At the r2SCAN meta-GGA level, the TiRu5Al4(110) surface (space group P4/mmm) (film thickness 4.2 Å) shows a work function Φ of 4.67 eV.

According to TASK, the MoCr(010) surface (space group Cmmm) (film thickness 12.8 Å) has a work function Φ of 4.25 eV.

At the DFT-LDA level, the MgTiAuAg(110) surface (space group F-43m) (film thickness 11.4 Å) shows a work function Φ of 4.32 eV.

According to r2SCAN meta-GGA, the BaRhGe3(100) surface (space group I4mm) (film thickness 6.8 Å) has a work function Φ of 3.52 eV.

At the HSE06 hybrid DFT level, a (110) surface slab of HgTl (≈11 Å thick, Hg → Mg substitution at the outermost Hg sites) shows a work function Φ of 3.69 eV.

At the MS-B86bl level, the VMo2B2(101) surface (space group P4/mbm) (film thickness 9.6 Å) shows a work function Φ of 3.73 eV.

At the HSEsol level, the VPd2NiGe2(100) surface (space group P2_1/m) (film thickness 18.6 Å) shows a work function Φ of 4.75 eV.

According to r2SCAN+SOC, the (10-10) surface of RhAl2 (space group P-62m) (6.1 Å film) has a work function Φ of 4.63 eV.

At the r2SCAN meta-GGA level, a (110) film of Ti4RhAg (about 8 Å thick, with Ir for the outermost Rh) (remark: doubtful) shows a work function Φ of 4.03 eV.

At the r2SCAN meta-GGA level, the ordered In0.75Ga0.25N(11-20) surface (space group R-3m) (film thickness 6.4 Å) shows a work function Φ of 4.77 eV.

According to DFT (PBEsol), the (100) surface of Pd3Ni (space group I4/mmm) (5.7 Å film) has a work function Φ of 5.10 eV.

At the MGGAC level, the CaCu2Si(10-10) surface (space group P6_3/mmc) (film thickness 10.5 Å) shows a work function Φ of 3.41 eV.

At the HISS level, the (0001) surface of Pd2Sn3 (space group P63/mmc) (19.5 Å film) shows a work function Φ of 4.02 eV.

At the r2SCAN meta-GGA level, the (001) surface of CrAg8 (space group I4/mmm) (6.1 Å film) shows a work function Φ of 4.21 eV.

At the r2SCAN meta-GGA level, the Zr4RuRh(110) surface (space group P4/mmm) (film thickness 4.6 Å) shows a work function Φ of 3.82 eV.

According to HSE06 hybrid DFT, the Ti2CoGa(110) surface (space group P4/mmm) (film thickness 9.8 Å) has a work function Φ of 4.22 eV.

According to r2SCAN meta-GGA, the CaInN(110) surface (space group P4/nmm) (film thickness 10.2 Å) has a work function Φ of 3.53 eV.

According to DFT (PBEsol), the omega-titanium(10-11) surface (film thickness 11.4 Å) has a work function Φ of 4.05 eV. As measured, Ti (hcp, P63/mmc) has a work function of 4.17 eV (298.15 K).

At the HSEsol level, the MnP-type nickel monosilicide(001) surface (film thickness 5.5 Å) shows a work function Φ of 4.35 eV. Experiment gives NiSi (Pnma) a work function of 4.82 eV.

At the r2SCAN meta-GGA level, the BaCoNiP2(100) surface (space group I-4m2) (film thickness 3.8 Å) shows a work function Φ of 4.45 eV.

According to HSE06 hybrid DFT, the Ni3Ge(100) surface (space group I4/mmm) (film thickness 3.6 Å) has a work function Φ of 4.71 eV.

At the vdW-DF3-opt2 level, a (10-10) surface slab of Sc3Pt2 (≈12 Å thick, Pt → Pd substitution at the outermost Pt sites) shows a work function Φ of 3.92 eV.

At the vdW-DF3-opt2 level, the BaCu2Si(010) surface (space group Pmmn) (film thickness 13.1 Å) shows a work function Φ of 3.51 eV.

According to r2SCAN+D3(BJ), a 2D slab of antimony phosphide (SbP) (space group P-1) (4-layer slab) (remark: doubtful) has a work function Φ of 4.54 eV.

According to HSE06 hybrid DFT, a (100) surface slab of SrScHfPt2 (roughly 9 angstroms thick) (remark: doubtful: this k-mesh is coarse for a metal) has a work function Φ of 3.42 eV.

According to r2SCAN meta-GGA, the WMo2Si6(001) surface (space group Fmmm) (film thickness 20.3 Å) has a work function Φ of 4.04 eV.

According to r2SCAN meta-GGA, the Cu5Sn(100) surface (space group Cmmm) (film thickness 3.8 Å) has a work function Φ of 4.31 eV.

According to DFT (PBEsol), the HfTaVC2(11-20) surface (space group R3m) (film thickness 4.7 Å) has a work function Φ of 3.48 eV.

At the HSE12 level, the (11-20) surface of Y3AsS2 (space group P-3m1) (7.9 Å film) shows a work function Φ of 2.93 eV.

At the DFT (PBEsol) level, the Hf3TaRh2(110) surface (space group P4/mmm) (film thickness 9.2 Å) shows a work function Φ of 4.16 eV.

At the HSE06 hybrid DFT level, the (010) surface of Zr2TiN2 (space group C2/m) (6.9 Å film) shows a work function Φ of 3.34 eV.

According to HSE06 hybrid DFT, the WCr3(110) surface (space group Fm-3m) (film thickness 8.2 Å) has a work function Φ of 4.84 eV.